Relaxed structures from a DFT study of Ta substituting for Si at the Σ5 (310)[001] symmetric tilt grain boundary in fluorite CoSi2

They can include metastable forms and reference structures, such as a clean host or a free molecule. Learned potentials proposed many of the starting structures, and made any amorphous part.

A periodic cell (Co58Si115Ta), relaxed in r2SCAN with the first 30 atoms held:
174
Lattice="10.6311 0 0 0 8.4046 0 0 0 24.8159" pbc="T T T"
Co 2.725 0.786 0.029
Si 3.656 7.072 0.006
Co 8.019 0.847 0.064
Si 0.061 6.964 0.959
Si 1.296 2.67 1.147
Si 9.299 2.707 1.142
Si 6.72 2.503 1.173
Si 3.938 2.69 1.153
Co 5.468 6.508 1.215
Co 7.831 4.404 1.833
Si 4.041 0.046 1.969
Si 6.635 0.032 1.978
Si 9.235 0.237 1.963
Si 1.421 0.259 1.953
Co 2.629 4.325 1.968
Co 8.079 4.057 22.852
Si 1.355 8.123 22.975
Si 9.35 8.109 22.986
Si 1.401 2.174 23.518
Si 9.254 2.189 23.509
Co 5.449 6.568 23.541
Si 6.733 2.352 23.583
Si 3.936 2.537 23.591
Co 0.077 6.292 23.7
Co 10.608 3.738 24.37
Si 6.377 4.64 24.621
Co 4.04 4.792 24.641
Si 8.87 5.306 24.746
Si 1.798 5.151 24.792
Si 7.248 7.15 24.793
Co 5.318 1.778 2.723
Co 10.61 1.855 2.804
Si 1.362 6 2.816
Si 9.261 6.003 2.777
Si 3.98 5.97 2.878
Si 6.686 6.014 3.001
Si 9.247 3.539 3.613
Co 2.661 7.725 3.632
Si 1.341 3.514 3.665
Si 3.989 3.477 3.669
Si 6.623 3.486 3.656
Co 8.012 7.731 3.672
Co 10.601 5.203 4.445
Si 1.319 0.995 4.494
Si 4.008 0.988 4.5
Si 6.64 0.988 4.505
Si 9.314 1.013 4.512
Co 5.319 5.156 4.559
Co 2.662 2.653 5.348
Co 7.972 2.679 5.321
Si 1.321 6.88 5.317
Si 4.001 6.883 5.334
Si 6.654 6.882 5.371
Si 9.311 6.886 5.358
Si 1.328 4.371 6.139
Co 5.334 0.156 6.2
Co 10.625 0.162 6.181
Si 3.986 4.322 6.195
Si 6.683 4.359 6.214
Si 9.303 4.371 6.174
Si 1.329 1.834 7.035
Si 3.98 1.808 7.046
Co 2.668 6.045 6.993
Co 7.987 6.071 7.049
Si 6.685 1.825 7.063
Si 9.299 1.858 7.052
Si 1.331 7.704 7.809
Co 5.36 3.509 7.874
Co 0.023 3.557 7.851
Si 4.008 7.717 7.891
Si 6.649 7.736 7.914
Si 9.301 7.765 7.886
Si 4.034 5.214 8.617
Si 1.355 5.23 8.672
Si 6.688 5.191 8.708
Si 9.355 5.256 8.691
Co 2.603 0.919 8.753
Co 7.994 1.018 8.82
Si 3.964 2.638 9.418
Si 1.352 2.702 9.513
Si 9.37 2.712 9.561
Co 5.309 6.859 9.64
Co 0.048 7.023 9.585
Si 6.638 2.752 9.681
Co 2.786 4.357 10.293
Si 6.575 0.153 10.386
Co 8.105 4.412 10.382
Si 3.881 0.14 10.54
Si 1.346 0.263 10.619
Si 9.334 0.298 10.573
Si 1.358 6.019 11.089
Si 9.178 6.287 11.112
Co 5.124 1.859 11.163
Si 6.661 5.938 11.198
Si 3.928 6.046 11.164
Co 0.07 2.075 11.372
Si 1.617 3.618 12.031
Co 10.323 4.708 12.109
Si 4.173 3.681 12.213
Si 8.764 3.13 12.272
Co 6.539 3.611 12.263
Si 6.948 1.353 12.424
Co 2.595 7.393 12.472
Co 7.875 7.674 12.459
Ta 2.531 1.444 13.096
Si 10.527 1.458 13.426
Co 5.126 1.791 13.611
Si 1.236 5.656 13.566
Si 6.646 5.666 13.557
Si 3.889 5.797 13.581
Si 9.181 5.87 13.597
Co 2.699 3.968 14.191
Co 8.027 4.051 14.341
Si 4.063 8.251 14.348
Si 1.314 8.022 14.377
Si 9.184 8.183 14.409
Si 6.565 8.338 14.384
Co 5.3 6.56 15.13
Si 6.606 2.429 15.229
Co 10.591 6.543 15.244
Si 9.23 2.403 15.291
Si 1.305 2.453 15.261
Si 3.959 2.409 15.373
Co 2.597 0.684 15.938
Si 1.341 4.879 16.046
Si 3.957 4.895 16.04
Co 7.927 0.687 16.061
Si 6.644 4.899 16.065
Si 9.259 4.878 16.086
Co 10.63 3.205 16.893
Co 5.295 3.251 16.938
Si 1.317 7.412 16.913
Si 3.975 7.43 16.872
Si 6.598 7.4 16.901
Si 9.27 7.415 16.929
Si 1.328 1.505 17.725
Si 3.956 1.51 17.728
Si 9.278 1.529 17.749
Co 2.661 5.741 17.716
Si 6.615 1.544 17.752
Co 7.937 5.74 17.755
Si 1.332 4.05 18.568
Si 9.276 4.041 18.564
Si 3.974 4.068 18.621
Si 6.619 4.069 18.613
Co 5.284 8.252 18.589
Co 10.628 8.255 18.575
Co 2.65 2.348 19.403
Co 7.951 2.374 19.436
Si 1.335 6.569 19.428
Si 9.288 6.576 19.425
Si 3.971 6.568 19.458
Si 6.636 6.588 19.465
Si 1.344 0.66 20.247
Si 9.293 0.694 20.231
Co 10.609 4.869 20.224
Si 3.999 0.71 20.301
Si 6.615 0.704 20.273
Co 5.297 4.888 20.333
Si 1.278 3.149 21.057
Si 3.91 3.233 21.099
Si 6.682 3.243 21.122
Si 9.321 3.168 21.087
Co 2.666 7.435 21.169
Co 8.014 7.465 21.157
Si 1.315 5.742 21.851
Si 6.725 5.704 21.895
Si 9.324 5.728 21.916
Co 10.628 1.366 21.959
Co 5.309 1.625 22.035
Si 3.953 5.657 22.058
Co 2.453 4.035 22.773
Si 4.025 8.312 22.78
Si 6.653 8.321 22.753

A periodic cell (Co58Si115Ta), relaxed in r2SCAN with the first 30 atoms held:
174
Lattice="10.6311 0 0 0 8.4046 0 0 0 24.8159" pbc="T T T"
Co 2.725 0.786 0.029
Si 3.656 7.072 0.006
Co 8.019 0.847 0.064
Si 0.061 6.964 0.959
Si 1.296 2.67 1.147
Si 9.299 2.707 1.142
Si 6.72 2.503 1.173
Si 3.938 2.69 1.153
Co 5.468 6.508 1.215
Co 7.831 4.404 1.833
Si 4.041 0.046 1.969
Si 6.635 0.032 1.978
Si 9.235 0.237 1.963
Si 1.421 0.259 1.953
Co 2.629 4.325 1.968
Co 8.079 4.057 22.852
Si 1.355 8.123 22.975
Si 9.35 8.109 22.986
Si 1.401 2.174 23.518
Si 9.254 2.189 23.509
Co 5.449 6.568 23.541
Si 6.733 2.352 23.583
Si 3.936 2.537 23.591
Co 0.077 6.292 23.7
Co 10.608 3.738 24.37
Si 6.377 4.64 24.621
Co 4.04 4.792 24.641
Si 8.87 5.306 24.746
Si 1.798 5.151 24.792
Si 7.248 7.15 24.793
Co 5.313 1.78 2.722
Co 10.604 1.857 2.804
Si 1.357 5.997 2.817
Si 9.255 6.005 2.781
Si 3.97 5.976 2.875
Si 6.675 6.011 3.005
Si 9.235 3.536 3.62
Co 2.649 7.725 3.635
Si 1.334 3.517 3.663
Si 3.979 3.478 3.67
Si 6.609 3.489 3.659
Co 7.995 7.736 3.67
Co 10.599 5.202 4.447
Si 1.314 1.001 4.493
Si 3.988 0.996 4.494
Si 6.616 0.988 4.512
Si 9.303 1.015 4.511
Co 5.292 5.159 4.561
Co 2.653 2.662 5.347
Co 7.947 2.676 5.332
Si 1.318 6.877 5.332
Si 3.968 6.876 5.346
Si 9.308 6.896 5.338
Si 6.614 6.901 5.36
Co -0.001 0.168 6.176
Co 5.283 0.168 6.204
Si 3.954 4.339 6.217
Si 6.63 4.345 6.214
Si 1.32 4.376 6.152
Si 9.28 4.372 6.152
Si 9.279 1.847 7.038
Si 1.315 1.852 7.039
Co 2.646 6.05 7.045
Co 7.953 6.073 6.993
Si 3.942 1.833 7.081
Si 6.634 1.836 7.069
Co 0.001 3.562 7.846
Si 1.32 7.738 7.838
Si 9.267 7.753 7.828
Co 5.287 3.523 7.915
Si 3.968 7.733 7.894
Si 6.606 7.734 7.912
Si 6.605 5.244 8.625
Si 9.332 5.286 8.627
Si 1.302 5.246 8.706
Si 3.938 5.192 8.731
Co 2.576 0.986 8.8
Co 7.961 0.962 8.78
Si 3.929 2.705 9.545
Si 9.281 2.692 9.47
Si 1.254 2.71 9.582
Si 6.645 2.71 9.621
Co 10.61 7.065 9.571
Co 5.3 6.87 9.651
Co 8.008 4.433 10.199
Si 3.994 0.162 10.366
Si 6.654 0.177 10.543
Co 2.577 4.36 10.475
Si 1.267 0.309 10.612
Si 9.223 0.275 10.611
Si 9.249 6.13 11.075
Si 1.394 6.254 11.098
Co 5.268 1.879 11.193
Si 6.667 5.908 11.17
Si 3.907 6.095 11.184
Co 10.478 2.072 11.361
Co 0.205 4.661 12.013
Si 8.872 3.599 12.069
Co 6.576 3.663 12.196
Si 1.798 3.02 12.314
Si 4.261 3.8 12.255
Si 3.446 1.262 12.417
Co 7.944 7.413 12.468
Co 2.627 7.575 12.5
Ta 8.005 1.478 13.141
Si 0.035 1.433 13.418
Co 5.301 1.759 13.61
Si 6.699 5.647 13.557
Si 1.379 5.748 13.577
Si 9.377 5.668 13.55
Si 3.905 5.883 13.59
Co 2.757 4.017 14.262
Co 8.028 3.983 14.288
Si 6.512 8.242 14.332
Si 9.281 8.012 14.371
Si 1.395 8.15 14.407
Si 4.007 8.337 14.399
Co 5.323 6.559 15.135
Si 1.413 2.405 15.239
Co 0.033 6.514 15.231
Si 4.001 2.374 15.326
Si 6.632 2.424 15.295
Si 9.341 2.431 15.285
Co 8.006 0.683 15.932
Si 1.404 4.861 16.049
Si 6.684 4.894 16.049
Co 2.658 0.667 16.076
Si 4.012 4.889 16.067
Si 9.291 4.869 16.055
Co 0.044 3.204 16.88
Co 5.343 3.236 16.939
Si 1.345 7.388 16.924
Si 4.026 7.401 16.913
Si 6.654 7.423 16.864
Si 9.312 7.407 16.902
Si 6.681 1.508 17.712
Si 9.308 1.513 17.713
Co 2.697 5.726 17.74
Co 7.971 5.744 17.731
Si 1.349 1.515 17.757
Si 4.008 1.525 17.76
Si 9.306 4.039 18.548
Si 1.359 4.042 18.572
Si 4.009 4.051 18.616
Si 6.656 4.074 18.61
Co 0.007 8.249 18.57
Co 5.351 8.249 18.589
Co 2.674 2.354 19.43
Co 7.981 2.361 19.405
Si 1.357 6.568 19.428
Si 9.308 6.57 19.42
Si 4.005 6.577 19.464
Si 6.672 6.575 19.459
Si 1.359 0.66 20.248
Si 9.312 0.687 20.224
Co 10.624 4.865 20.221
Si 4.028 0.7 20.289
Si 6.645 0.708 20.279
Co 5.324 4.884 20.327
Si 1.288 3.148 21.065
Si 3.932 3.239 21.11
Si 6.705 3.232 21.108
Si 9.329 3.166 21.077
Co 2.68 7.437 21.172
Co 8.031 7.46 21.153
Si 1.325 5.744 21.851
Si 6.734 5.706 21.896
Si 9.335 5.721 21.913
Co 0 1.366 21.959
Co 5.321 1.623 22.034
Si 3.966 5.656 22.052
Si 6.661 8.314 22.749
Co 2.46 4.038 22.775
Si 4.032 8.316 22.782

A periodic cell (Co58Si115Ta), relaxed in r2SCAN with the first 30 atoms held:
174
Lattice="10.6311 0 0 0 8.4046 0 0 0 24.8159" pbc="T T T"
Co 2.725 0.786 0.029
Si 3.656 7.072 0.006
Co 8.019 0.847 0.064
Si 0.061 6.964 0.959
Si 1.296 2.67 1.147
Si 9.299 2.707 1.142
Si 6.72 2.503 1.173
Si 3.938 2.69 1.153
Co 5.468 6.508 1.215
Co 7.831 4.404 1.833
Si 4.041 0.046 1.969
Si 6.635 0.032 1.978
Si 9.235 0.237 1.963
Si 1.421 0.259 1.953
Co 2.629 4.325 1.968
Co 8.079 4.057 22.852
Si 1.355 8.123 22.975
Si 9.35 8.109 22.986
Si 1.401 2.174 23.518
Si 9.254 2.189 23.509
Co 5.449 6.568 23.541
Si 6.733 2.352 23.583
Si 3.936 2.537 23.591
Co 0.077 6.292 23.7
Co 10.608 3.738 24.37
Si 6.377 4.64 24.621
Co 4.04 4.792 24.641
Si 8.87 5.306 24.746
Si 1.798 5.151 24.792
Si 7.248 7.15 24.793
Co 5.316 1.777 2.717
Co 10.609 1.855 2.804
Si 1.363 6.002 2.81
Si 9.258 6.005 2.77
Si 3.977 5.972 2.873
Si 6.682 6.013 3.002
Si 6.614 3.488 3.647
Si 9.243 3.54 3.607
Co 2.658 7.721 3.633
Si 1.34 3.516 3.657
Si 3.992 3.481 3.659
Co 8.007 7.729 3.671
Co 10.603 5.207 4.428
Si 1.323 0.996 4.493
Si 3.998 0.989 4.488
Si 6.631 0.983 4.496
Si 9.319 1.001 4.51
Co 5.308 5.156 4.558
Co 2.672 2.663 5.33
Co 7.957 2.673 5.306
Si 1.322 6.875 5.324
Si 3.978 6.87 5.34
Si 9.316 6.886 5.349
Si 6.646 6.879 5.369
Si 1.335 4.383 6.119
Si 9.297 4.366 6.135
Co 0.018 0.149 6.191
Co 5.308 0.156 6.183
Si 3.963 4.346 6.209
Si 6.665 4.351 6.204
Si 1.351 1.834 7.009
Si 3.985 1.844 7.048
Si 6.64 1.836 7.034
Si 9.291 1.829 6.991
Co 7.992 6.046 7.029
Co 2.637 6.057 7.038
Co 0.02 3.542 7.785
Co 5.336 3.549 7.891
Si 3.996 7.711 7.854
Si 6.624 7.692 7.876
Si 9.3 7.738 7.867
Si 1.325 7.757 7.921
Co 7.944 0.973 8.729
Si 1.292 5.244 8.687
Si 3.945 5.186 8.694
Si 6.739 5.158 8.714
Si 9.348 5.237 8.678
Co 2.641 0.998 8.774
Si 9.301 2.66 9.358
Si 1.295 2.733 9.498
Si 3.958 2.732 9.491
Si 6.652 2.738 9.609
Co 5.345 6.778 9.625
Co 10.607 7.024 9.619
Si 4.061 0.119 10.281
Si 6.636 0.089 10.378
Co 8.194 4.29 10.415
Co 2.588 4.367 10.418
Si 9.22 0.27 10.535
Ta 1.317 0.368 10.781
Co 5.242 1.836 11.133
Si 1.38 6.155 11.142
Si 9.232 6.181 11.146
Si 6.695 5.82 11.191
Si 3.922 6.045 11.176
Co 10.4 2.214 11.287
Co 0.008 4.644 12.037
Si 1.759 3.028 12.187
Si 4.227 3.718 12.171
Si 3.407 1.175 12.328
Co 6.571 3.622 12.289
Si 6.973 1.315 12.442
Co 7.867 7.58 12.438
Si 8.783 3.271 12.493
Co 2.654 7.452 12.569
Si 10.511 1.421 13.34
Co 5.118 1.853 13.617
Si 1.338 5.659 13.586
Si 6.672 5.719 13.583
Si 9.316 5.729 13.589
Si 3.923 5.804 13.607
Co 2.767 3.896 14.19
Co 7.964 4.098 14.43
Si 1.376 8.148 14.367
Si 9.187 8.131 14.355
Si 3.978 8.324 14.396
Si 6.555 8.324 14.386
Si 1.332 2.356 15.163
Si 9.231 2.407 15.233
Co 0.018 6.546 15.222
Co 5.292 6.588 15.163
Si 6.608 2.425 15.275
Si 3.939 2.362 15.417
Co 7.949 0.674 16.031
Si 1.377 4.838 16.015
Co 2.606 0.651 16.075
Si 3.981 4.876 16.052
Si 6.622 4.916 16.117
Si 9.277 4.896 16.097
Co 0.013 3.187 16.836
Si 1.311 7.379 16.928
Si 3.986 7.406 16.92
Si 6.615 7.409 16.912
Si 9.296 7.41 16.906
Co 5.297 3.234 16.979
Si 6.635 1.529 17.749
Si 9.288 1.523 17.727
Co 2.663 5.709 17.724
Si 1.315 1.517 17.751
Si 3.97 1.507 17.779
Co 7.955 5.753 17.772
Si 9.293 4.029 18.539
Si 1.324 4.027 18.551
Si 3.973 4.058 18.64
Si 6.64 4.073 18.622
Co 5.308 8.246 18.611
Co 10.624 8.252 18.583
Co 2.644 2.353 19.434
Co 7.967 2.37 19.429
Si 1.34 6.563 19.425
Si 9.297 6.577 19.433
Si 3.974 6.563 19.46
Si 6.649 6.584 19.48
Si 9.296 0.692 20.233
Co 10.61 4.862 20.214
Si 1.344 0.655 20.253
Si 4.002 0.706 20.307
Si 6.63 0.707 20.284
Co 5.305 4.885 20.338
Si 1.272 3.153 21.069
Si 3.915 3.235 21.112
Si 6.692 3.238 21.119
Si 9.323 3.166 21.086
Co 2.666 7.43 21.172
Co 8.022 7.463 21.167
Si 1.312 5.737 21.848
Si 6.727 5.703 21.902
Si 9.331 5.723 21.916
Co 10.627 1.365 21.962
Co 5.312 1.624 22.037
Si 3.956 5.657 22.062
Co 2.453 4.038 22.778
Si 4.025 8.311 22.781
Si 6.655 8.32 22.757

A periodic cell (Co58Si115Ta), relaxed in r2SCAN with the first 30 atoms held:
174
Lattice="10.6311 0 0 0 8.4046 0 0 0 24.8159" pbc="T T T"
Co 2.725 0.786 0.029
Si 3.656 7.072 0.006
Co 8.019 0.847 0.064
Si 0.061 6.964 0.959
Si 1.296 2.67 1.147
Si 9.299 2.707 1.142
Si 6.72 2.503 1.173
Si 3.938 2.69 1.153
Co 5.468 6.508 1.215
Co 7.831 4.404 1.833
Si 4.041 0.046 1.969
Si 6.635 0.032 1.978
Si 9.235 0.237 1.963
Si 1.421 0.259 1.953
Co 2.629 4.325 1.968
Co 8.079 4.057 22.852
Si 1.355 8.123 22.975
Si 9.35 8.109 22.986
Si 1.401 2.174 23.518
Si 9.254 2.189 23.509
Co 5.449 6.568 23.541
Si 6.733 2.352 23.583
Si 3.936 2.537 23.591
Co 0.077 6.292 23.7
Co 10.608 3.738 24.37
Si 6.377 4.64 24.621
Co 4.04 4.792 24.641
Si 8.87 5.306 24.746
Si 1.798 5.151 24.792
Si 7.248 7.15 24.793
Co 5.313 1.776 2.718
Co 10.603 1.855 2.804
Si 1.357 5.998 2.81
Si 9.253 6.005 2.771
Si 3.971 5.973 2.874
Si 6.676 6.008 3.003
Si 6.605 3.489 3.646
Si 9.232 3.538 3.61
Co 2.649 7.72 3.636
Si 1.33 3.515 3.656
Si 3.983 3.476 3.661
Co 7.998 7.728 3.67
Co 10.593 5.205 4.429
Si 1.3 0.985 4.496
Si 3.989 0.986 4.488
Si 6.623 0.982 4.498
Si 9.297 1.012 4.508
Co 5.299 5.152 4.558
Co 2.654 2.653 5.332
Co 7.937 2.679 5.311
Si 1.304 6.877 5.327
Si 3.967 6.864 5.342
Si 9.298 6.88 5.349
Si 6.634 6.877 5.368
Si 1.312 4.37 6.12
Si 9.274 4.375 6.136
Co 5.305 0.151 6.184
Co 10.593 0.151 6.193
Si 3.951 4.335 6.197
Si 6.647 4.356 6.222
Si 1.312 1.819 6.995
Si 3.975 1.823 7.038
Si 6.624 1.849 7.05
Si 9.248 1.841 7.022
Co 2.627 6.029 7.028
Co 7.978 6.068 7.039
Co 10.628 3.539 7.787
Si 1.295 7.707 7.848
Co 5.293 3.545 7.898
Si 3.984 7.683 7.853
Si 6.607 7.713 7.887
Si 9.268 7.777 7.937
Co 2.626 0.938 8.703
Si 1.288 5.224 8.694
Si 3.892 5.151 8.721
Si 6.677 5.191 8.69
Si 9.343 5.249 8.67
Co 7.915 1.014 8.806
Si 1.317 2.668 9.41
Si 3.919 2.68 9.472
Si 9.319 2.72 9.457
Si 6.604 2.764 9.647
Co 5.259 6.777 9.627
Co -0.001 7.019 9.613
Si 6.506 0.104 10.344
Co 8.1 4.386 10.341
Si 3.926 0.083 10.357
Si 1.334 0.264 10.515
Co 2.524 4.268 10.482
Ta 9.24 0.347 10.759
Si 1.34 6.131 11.139
Si 9.227 6.14 11.143
Co 5.143 1.834 11.156
Si 6.645 5.865 11.194
Si 3.871 6.002 11.179
Co 0.089 2.192 11.278
Co 10.627 4.621 12.089
Si 8.781 3.148 12.239
Co 6.535 3.626 12.222
Si 7.045 1.308 12.344
Si 4.229 3.746 12.301
Si 3.387 1.212 12.427
Si 1.806 3.094 12.499
Co 2.631 7.509 12.461
Co 7.879 7.498 12.519
Si 10.628 1.414 13.34
Co 5.246 1.783 13.621
Si 6.675 5.644 13.574
Si 1.326 5.725 13.588
Si 9.302 5.739 13.593
Si 3.914 5.899 13.606
Co 8.037 4.007 14.327
Co 2.773 4.064 14.322
Si 9.207 8.144 14.356
Si 1.413 8.164 14.366
Si 4.024 8.336 14.406
Si 6.598 8.336 14.378
Si 1.407 2.407 15.199
Si 9.307 2.365 15.201
Co 0.011 6.574 15.229
Co 5.334 6.593 15.156
Si 6.673 2.407 15.283
Si 3.996 2.401 15.372
Co 7.993 0.67 16.045
Co 2.651 0.676 16.065
Si 1.386 4.892 16.06
Si 4.027 4.912 16.095
Si 6.681 4.896 16.059
Si 9.299 4.872 16.052
Co 0.04 3.194 16.839
Si 1.34 7.402 16.921
Si 4.022 7.421 16.922
Si 6.646 7.41 16.901
Si 9.318 7.407 16.921
Co 5.35 3.243 16.963
Si 6.668 1.528 17.748
Si 9.32 1.532 17.729
Co 7.98 5.736 17.744
Si 1.347 1.522 17.75
Si 4.006 1.53 17.765
Co 2.693 5.743 17.751
Si 9.317 4.029 18.534
Si 1.352 4.043 18.553
Si 4.002 4.062 18.624
Si 6.665 4.076 18.622
Co 0.018 8.258 18.585
Co 5.338 8.255 18.608
Co 2.668 2.361 19.429
Co 7.988 2.374 19.43
Si 1.355 6.574 19.435
Si 9.312 6.576 19.422
Si 4.002 6.581 19.475
Si 6.673 6.58 19.462
Si 9.314 0.692 20.229
Co 10.625 4.866 20.214
Si 1.365 0.666 20.256
Si 4.019 0.709 20.3
Si 6.648 0.713 20.285
Co 5.323 4.889 20.334
Si 1.287 3.154 21.065
Si 3.93 3.242 21.11
Si 6.703 3.238 21.116
Si 9.336 3.172 21.088
Co 2.679 7.437 21.18
Co 8.034 7.462 21.158
Si 1.322 5.742 21.851
Si 6.737 5.71 21.899
Si 9.338 5.72 21.912
Co 0.002 1.367 21.963
Co 5.32 1.625 22.035
Si 3.964 5.658 22.056
Co 2.459 4.039 22.777
Si 4.032 8.318 22.786
Si 6.661 8.316 22.751

A periodic cell (Co58Si115Ta), relaxed in r2SCAN with the first 30 atoms held:
174
Lattice="10.6311 0 0 0 8.4046 0 0 0 24.8159" pbc="T T T"
Co 2.725 0.786 0.029
Si 3.656 7.072 0.006
Co 8.019 0.847 0.064
Si 0.061 6.964 0.959
Si 1.296 2.67 1.147
Si 9.299 2.707 1.142
Si 6.72 2.503 1.173
Si 3.938 2.69 1.153
Co 5.468 6.508 1.215
Co 7.831 4.404 1.833
Si 4.041 0.046 1.969
Si 6.635 0.032 1.978
Si 9.235 0.237 1.963
Si 1.421 0.259 1.953
Co 2.629 4.325 1.968
Co 8.079 4.057 22.852
Si 1.355 8.123 22.975
Si 9.35 8.109 22.986
Si 1.401 2.174 23.518
Si 9.254 2.189 23.509
Co 5.449 6.568 23.541
Si 6.733 2.352 23.583
Si 3.936 2.537 23.591
Co 0.077 6.292 23.7
Co 10.608 3.738 24.37
Si 6.377 4.64 24.621
Co 4.04 4.792 24.641
Si 8.87 5.306 24.746
Si 1.798 5.151 24.792
Si 7.248 7.15 24.793
Co 5.315 1.773 2.719
Co 10.608 1.851 2.805
Si 1.358 5.992 2.811
Si 9.261 5.995 2.775
Si 3.98 5.964 2.874
Si 6.677 6.003 3.003
Si 9.233 3.525 3.612
Co 2.658 7.715 3.626
Si 1.348 3.502 3.662
Si 3.987 3.467 3.666
Si 6.616 3.476 3.652
Co 8.003 7.721 3.669
Co 10.602 5.183 4.436
Si 1.322 0.983 4.489
Si 4.005 0.973 4.496
Si 6.622 0.967 4.501
Si 9.313 0.995 4.505
Co 5.307 5.138 4.561
Co 2.675 2.637 5.342
Co 7.947 2.652 5.315
Si 1.324 6.858 5.309
Si 3.984 6.856 5.329
Si 9.305 6.862 5.338
Si 6.641 6.861 5.367
Si 1.334 4.348 6.127
Si 9.286 4.34 6.134
Co 0.004 0.136 6.168
Co 5.31 0.133 6.2
Si 3.986 4.3 6.221
Si 6.636 4.308 6.223
Si 1.342 1.81 7.019
Si 9.283 1.814 7.006
Co 2.654 6.014 6.997
Co 7.975 6.01 7.017
Si 3.98 1.807 7.075
Si 6.651 1.802 7.056
Co 0.008 3.514 7.796
Si 1.359 7.709 7.806
Si 9.271 7.714 7.803
Co 5.322 3.481 7.946
Si 3.998 7.662 7.871
Si 6.62 7.656 7.891
Si 3.902 5.127 8.696
Si 6.738 5.114 8.706
Si 1.282 5.245 8.652
Si 9.365 5.24 8.654
Co 2.639 0.934 8.767
Co 7.974 0.923 8.761
Si 9.328 2.618 9.431
Si 1.314 2.665 9.49
Co 10.624 7.083 9.523
Si 3.919 2.722 9.613
Si 6.711 2.73 9.646
Co 5.321 6.691 9.614
Si 4.007 0.008 10.318
Co 8.227 4.325 10.381
Co 2.485 4.383 10.409
Si 6.665 8.355 10.368
Si 1.303 0.315 10.592
Si 9.296 0.279 10.586
Co 5.323 1.679 11.084
Si 1.353 6.242 11.079
Si 9.251 6.208 11.079
Si 6.678 5.758 11.187
Si 3.85 6.031 11.187
Co 10.596 2.134 11.296
Co 0.016 4.704 11.978
Co 6.684 3.489 12.264
Si 3.511 1.212 12.363
Si 7.096 1.22 12.371
Si 1.744 3.184 12.357
Si 8.912 3.258 12.42
Ta 4.245 3.629 12.361
Co 7.941 7.516 12.421
Co 2.587 7.625 12.438
Si 10.601 1.477 13.374
Co 5.339 1.663 13.619
Si 6.646 5.642 13.569
Si 1.25 5.828 13.55
Si 9.305 5.771 13.556
Si 3.811 5.94 13.606
Co 2.57 4.175 14.348
Si 9.18 8.19 14.337
Co 8.028 4.074 14.387
Si 1.393 8.227 14.365
Si 4.022 8.332 14.402
Si 6.621 8.274 14.38
Si 1.343 2.458 15.228
Si 3.962 2.515 15.195
Co 5.301 6.584 15.151
Co 10.601 6.648 15.23
Si 6.653 2.433 15.274
Si 9.283 2.418 15.253
Co 2.654 0.738 16.024
Co 7.976 0.698 16.05
Si 3.949 4.935 16.077
Si 6.648 4.925 16.072
Si 9.289 4.929 16.076
Si 1.306 4.954 16.09
Co 10.628 3.233 16.902
Co 5.297 3.268 16.912
Si 6.614 7.436 16.894
Si 9.291 7.437 16.933
Si 1.336 7.453 16.905
Si 3.995 7.456 16.91
Si 1.334 1.554 17.738
Si 3.989 1.564 17.726
Si 6.632 1.563 17.74
Si 9.293 1.555 17.745
Co 2.665 5.785 17.763
Co 7.946 5.772 17.754
Si 1.347 4.072 18.566
Si 3.982 4.089 18.608
Si 6.627 4.085 18.599
Si 9.27 4.068 18.56
Co 0.009 8.283 18.578
Co 5.315 8.281 18.602
Co 2.665 2.379 19.421
Co 7.957 2.393 19.432
Si 1.332 6.6 19.442
Si 9.3 6.599 19.425
Si 3.99 6.601 19.473
Si 6.648 6.607 19.467
Si 1.359 0.686 20.246
Si 9.297 0.711 20.225
Co 10.611 4.884 20.222
Si 4.006 0.728 20.295
Si 6.631 0.725 20.285
Co 5.31 4.904 20.325
Si 1.279 3.165 21.061
Si 9.324 3.179 21.086
Si 3.925 3.253 21.106
Si 6.685 3.253 21.119
Co 2.668 7.453 21.178
Co 8.023 7.477 21.158
Si 6.73 5.715 21.895
Si 9.326 5.733 21.915
Si 1.321 5.75 21.852
Co -0.001 1.37 21.959
Co 5.312 1.631 22.036
Si 3.957 5.671 22.052
Co 2.457 4.042 22.774
Si 4.029 8.32 22.784
Si 6.656 8.322 22.753
